* gas-phase reaction Ga(EtCp)3 → Ga(EtCp)2 + EtCp: a collision-limit estimate on r²SCAN-D4//PBE0-D3(BJ) (remark: not checked against measurements) log10 of an upper bound on the high-pressure rate constant in s⁻¹ at 200 °C -4.7, log10 of an upper bound on the high-pressure rate constant in s⁻¹ at 300 °C -0.1, log10 of an upper bound on the high-pressure rate constant in s⁻¹ at 400 °C 3.2
* zinc blende SiGe, silicon-site nitrogen, an ordered alloy, charge 0, Td symmetry, atom: the defect's N, with 4 Ge as neighbours: r2SCAN meta-GGA (remark: the cell may be too small; may depend on the cell's size and k-points) ωE (stiffest axis, all other atoms clamped) 356 cm^-1, Einstein-oscillator wavenumber ν̃_E for one atom vibrating along its second-stiffest axis in an otherwise rigid lattice 356 cm^-1, Einstein wavenumber along the softest principal axis (all other atoms fixed) 356 cm^-1
* CH2C(CH2)CO adsorbed on the Ru (0001) facet: rev-vdW-DF2 (remark: this method missed its lab check) formation energy E_f with respect to gaseous CH4, H2O and H2 3.34 eV
* low-density a-InGaZnO4 model with ρ = 5.53 g·cm⁻³, Zn atom (bonded to 4 O; 2.90 Å from the defect) at interstitial H (charge +1; as a hydroxyl; nearest metals Zn at 2.5 Å, Ga at 2.7 Å, In at 2.8 Å, Zn at 2.9 Å and Zn at 3.0 Å): r2SCAN meta-GGA (remark: such values missed their lab check; a learned potential made the glass) ⁶⁷Zn C_Q 31.0 MHz, electric-field-gradient (EFG) asymmetry η 0.49
* Al0.75Sc0.25N (wurtzite), Ti content 18.8% of cation sites, compensating cation vacancies 6.25% of cation sites, σ = 0, single SQS configuration, Al24Sc12Ti9N48: r2SCAN meta-GGA (remark: the same calculation in r2SCAN+rVV10 missed its lab check) ε∞,⊥ 5.69, electronic dielectric constant along [0001] 6.07
* HfHCl adsorbed on HfN(100) exposing both Hf and N atoms: rev-vdW-DF2 Bader net charge Q_ads -0.37 e, work function change upon adsorption at one adsorbate per 1.03 nm² 0.34 eV, maximum harmonic vibrational wavenumber of the adsorbate 1327 cm^-1
* hydroxylated m-ZrO2(-111) with 4.5 × 10¹⁴ bridging OH/cm², bis(ethylcyclopentadienyl)ruthenium adsorbed on a full inhibitor layer of acetic acid (bound by AcOH + OH* → C2H3O2* + H2O; 4.5 per nm²), 1.33 nm² surface unit cell, gas-phase pressure of 10 Pa: transition-state theory on HSE06-D3(BJ)//r²SCAN+rVV10 (remark: not checked against measurements; with estimated vibrations) log10 of the equilibrium fractional coverage of the molecular (non-dissociated) precursor state at 250 °C, ignoring its reactions -5.3
* gaseous GeCl(OEt)⁺, doublet, cation of: chloro(ethoxo)germanium: ωB97X-D3(BJ) net Hirshfeld charge on the Ge atom 0.76 e, net Hirshfeld charge on the Cl atom 0.08 e, sum of Hirshfeld atomic charges over the ethoxo ligand 0.16 e, Hirshfeld ρs(Ge) 0.53, Hirshfeld ρs(Cl) 0.20, Hirshfeld spin on the OEt group 0.27
* gas-phase dissociative ionization e⁻ + AlH3(NCMe) → AlH2(NCMe)⁺ + H + 2 e⁻, NCMe: acetonitrile: B2GP-PLYP-D3(BJ)//ωB97X-D3(BJ) (remark: not checked against measurements) thermodynamic threshold energy at 0 K 8.72 eV
* an extra B atom in amorphous Ti37Al27C36, relaxed from the largest voids, mean over sites: r2SCAN meta-GGA (remark: not checked against measurements; a learned potential made the glass; the glass settled further at some sites) formation energy with μ_B = E(bulk B) 0.02 eV
* reaction IrCp(CO)2* → Ir(CO)2* + (Cp)* on Ir(211): rev-vdW-DF2 (remark: this method missed its lab check; a pose with a barely broken bond is lower; the barrier may be too low, as DFT didn't follow the whole path; it probably has a faster way to split; an earlier saddle may be higher; the top lies below the separated reactants or products) activation energy from the adsorbed reactant -0.06 eV
* zinc-blende InSb (F-43m), Ge on In's site, with the pure elements as reservoirs: rev-vdW-DF2 with HSE06 band edges (remark: an unsure finite-size correction; not checked against measurements) formation energy ΔEf with the Fermi level at the center of the bandgap 0.45 eV, defect charge state q (EF at midgap) 1 e
* oxidative reaction of CH3C(O)OOH with the Ge–Ge linkage of Ge(GeH3)2(OH)–GeH3 (a molecular model of germanium) in aqueous medium, one-step oxidation pathway at c_etchant = 1 M, model with 3 additional explicit H₂O: ωB97M-V/SMD//B3LYP-D4 (remark: this method missed its lab check; probably too high, as this functional overestimates saddles with a long O-O bond) Gibbs energy of the transition state relative to the separated reactants (3 Ge-O bonds form, Ge-Ge breaks and O-O breaks, 25 °C) 132.0 kJ/mol
* wurtzite AlN (P63mc), C on N's site next to Ge on Al's site, in its lowest form at each charge: r2SCAN meta-GGA (remark: not checked against measurements) ε(2−/0) − Ev 4.78 eV, pressure coefficient of the (0/-2) charge transition level with respect to the valence band edge 26 meV/GPa, pressure coefficient of EC − ε(0/-2) 17 meV/GPa
* Si, substitutional lithium impurity: HSE06 hybrid DFT 300 K emission peak width (FWHM) for capture of a VBM hole by the -1 charge state 0.22 eV
* bare C54-TiSi2(001), B atom (bonded to 4 H and B, and to Ti of the surface) of intact adsorbed B2H6, coverage 0.64 per nm²: RPBE ΔSCF on r²SCAN+rVV10 geometries (remark: its lab check passed, but had no case like this; the thin slab distorts; the surface is metastable, as it has a lower form; at best metastable, as a reacted form is lower) B 1s core-level binding energy (CLBE, Fermi-level reference, aligned to one measured peak) 190.14 eV
* GaN, gallium-site molybdenum: DD-RSH-CAM zero-phonon energy for electron capture at a centre of charge +2 2.12 eV, E_rel (e⁻ capture at q = +2) 0.65 eV, ⟨ħω⟩ (e⁻ capture, initial q = +2) 89 meV, Huang–Rhys factor S (lower bound, electron capture, q = +2) 7.3, classical electron capture barrier ΔEb (initial charge +2) 0.84 eV, PL band maximum ħω_max for radiative capture of a CBM electron in charge state +2 1.47 eV
* zinc-blende GaAs (F-43m), H on As's site, neutral, H relaxed off the site, like an interstitial beside a vacancy: HSE06 hybrid DFT (remark: from a small supercell, whose images affect the defect strongly; rough, as an atom is too loosely held to be harmonic) minimum principal value of the onsite force-constant tensor Φii of the hydrogen atom 0.9 eV/Å², on-site IFC of H (intermediate axis) 1.0 eV/Å², largest eigenvalue of the on-site force-constant matrix of H 11.8 eV/Å²
* hydrogen ingress at the Al/Rh-terminated (110) face of RhAl, 1.3 hydrogen atoms nm⁻², surface to subsurface (depth ≤ 2.15 Å), most stable site in each region: RPBE on rescaled rev-vdW-DF2 geometries (remark: not checked against measurements) overall activation energy (no ZPE) 1.20 eV
* gaseous SnF(OH)3, name: fluorotrihydroxotin: binary-encounter-Bethe (BEB) theory on Hartree-Fock orbitals with an ωB97M-V threshold (remark: not checked against measurements) total ionisation cross section σ_ion for 200 eV electrons 7.67 Å², total ionisation cross section σ_ion for 500 eV electrons 4.85 Å², total ionisation cross section σ_ion for 1000 eV electrons 3.03 Å²
* baddeleyite-type HfO2, hafnium-site bismuth, q = +1: r2SCAN meta-GGA net atomic charge from Bader analysis for one O atom 3.6 Å from the center of the defect -1.29 e, net atomic charge from Bader analysis for one Hf atom 3.6 Å from the center of the defect 2.65 e, net atomic charge from Bader analysis for one O atom 4.4 Å from the center of the defect -1.34 e
* single gas-phase pair of neutral Tc and I atoms, lowest-lying state found, unrestricted orbitals: scalar-relativistic r²SCAN ⟨S²⟩(R = 0.35 Å) 0.00, ⟨S²⟩(R = 0.4 Å) 6.01, ⟨S²⟩(R = 0.45 Å) 6.01, ⟨S²⟩(R = 0.5 Å) 6.01, ⟨S²⟩(R = 0.6 Å) 2.01, ⟨S²⟩(R = 0.7 Å) 2.02
* a-InGaZnO (In:Ga:Zn = 3:2:1), O atom (neighbours Ga at 1.81 Å (which has 4 O), Zn at 1.98 Å (5 O), In at 2.09 Å (5 O); 2.96 Å from the defect) at an O vacancy (charge +2; the missing O was bonded to 3 In and 1 Ga; nearest metals Ga at 2.1 Å, In at 2.3 Å, In at 2.4 Å, In at 2.8 Å and Zn at 2.9 Å): r2SCAN meta-GGA (remark: such values missed their lab check; a learned potential made the glass; includes a lasting rearrangement of the glass; the sign means little, as η is near 1) C_Q (e²qQ/h) of ¹⁷O -4.79 MHz, electric-field-gradient (EFG) asymmetry η 0.93
* N on O's site in amorphous Ga-Zn oxide (Ga:Zn = 1:2), at an O site originally bonded to Zn at 1.95 Å, Zn at 1.97 Å, Zn at 2.00 Å, Zn at 2.02 Å: HSE06 hybrid DFT (remark: a learned potential made the glass; not checked against measurements, and a related check on crystals missed; the RPA puts such levels lower in energy; one site in one model) Ec − ε(−/+) 1.01 eV
* a-InGaZnO (In:Ga:Zn = 1:2:1), O atom (bonded to 3 Ga; 3.35 Å from the defect) at an O vacancy (charge 0; the missing O was bonded to 2 Ga and 1 Zn; nearest metals Ga at 1.5 Å, Ga at 1.6 Å, Zn at 2.1 Å, Zn at 3.4 Å and Ga at 3.5 Å): LAK on r²SCAN geometries (remark: such values missed their lab check; a learned potential made the glass) C_Q (e²qQ/h) of ¹⁷O 5.42 MHz
* bare W(110), ordered monolayer of the carboxylic acid C12H24O2 (R-COOH → RCOO* + ½ H2, R = undecyl), 4.04 molecules per nm², 2 per cell: rev-vdW-DF2 (remark: this kind of calculation missed its lab check; such changes were mostly too negative) work-function modification Δϕ due to the coating -1.95 eV
* rutile TiO2 (P4_2/mnm, No. 136), titanium-site aluminum next to an oxygen monovacancy, charge 0, spin 1/2, about C1 symmetry, nucleus: Al with 5 O at 1.76 to 1.95 Å, part of the defect, 2.87 Å from the atom with the most spin: r²SCAN on HSE06 geometries (remark: the isotropic part lacks core polarization) isotropic component of the aluminum-27 hyperfine interaction 14.6 MHz, ²⁷Al dipolar hyperfine coupling b (A∥ = a_iso + 2b) 0.37 MHz
* beta-Si3N4 (0001) surface, 6.0 NH2/nm² + 6.0 NH/nm², reaction N-TaCl4* + NH3 → N-TaCl3(NH2)* + HCl (co-reactant's ligand exchange; following N-H* + TaCl5 → N-TaCl4* + HCl; the grafted Ta is bonded to one N of the surface; one surface proton has also moved), 1.50 nm² simulation cell: ωB97M-V//r²SCAN+rVV10 (remark: r2SCAN+rVV10 missed its lab check on barriers; other bonds change too; the saddle may be that of another motion) overall barrier height, largest energy difference between any state and a later, higher one, counting desorption 1.84 eV
* breaking of the Si–O bond in the SiO2 model compound Si(OSiH3)(OH)2-OSiH3 by HF combined with ethanoic acid under aqueous conditions, 3 extra explicit H2O, [preassociated etchant] = 1 M, associative mechanism: r²SCAN-D4/SMD//B3LYP-D4 (remark: this method missed its lab check) complexation free energy at 25 °C (reactant complex minus separated reactants) 12.4 kJ/mol, G(TS1) − G(separated reactants) for Si–F formation at 25 °C 45.8 kJ/mol, Gibbs free energy of the first intermediate (adduct) relative to the separated reactants at 25 °C 27.8 kJ/mol, Gibbs energy ΔG of the 2nd intermediate (addition complex) relative to the infinitely separated reactants at 25 °C 33.8 kJ/mol, ΔGPC relative to isolated reactants (T = 25 °C) 7.9 kJ/mol
* the aqueous cleavage of the Ti-N bond of Ti(OH)3-NHTi(OH)3 (a cluster model of the oxidised surface of a nitride of Ti) by oxalic acid, 3 further explicit waters, etchant at 1 mol/L, a path on which the metal first binds the new group: ωB97M-V/C-PCM//B3LYP-D4 (remark: this method missed its lab check; rough, as its top isn't a saddle; the metal has fewer neighbors than in many solids, so may react far more easily than its film; the metal may hold too few waters; ωB97M-V's barriers on metals are below measured ones; forms with a further bridge, which can be much lower, were left out) effective activation Gibbs energy at 25 °C (maximum rise above the lowest preceding minimum, reactants included) 83.3 kJ/mol, log10 of the Eyring rate constant per bond (s⁻¹) at 25 °C and 1 M etchant -1.8
* electron-impact fragmentation of InBr3(CO) gas into the cation InBr2(CO)⁺ and the atomic anion Br⁻: PBE0-D3(BJ)//ωB97X-D3(BJ) (remark: not checked against measurements) thermodynamic threshold energy at 0 K 7.43 eV
* CH3CHCH2* + O* → CH2CHCH2* + OH* step on the (111) surface of Cu: harmonic transition-state theory on optB88-vdW//rev-vdW-DF2 (remark: the same calculation in rev-vdW-DF2 missed its lab check on barriers; a lower minimum lies just before the saddle) log10 of the site-normalized forward rate constant in s⁻¹ at unit coverages, 200 °C 8.8, log10 of the site-normalized forward rate constant in s⁻¹ at unit coverages, 300 °C 9.4, log10 of the site-normalized forward rate constant in s⁻¹ at unit coverages, 400 °C 9.9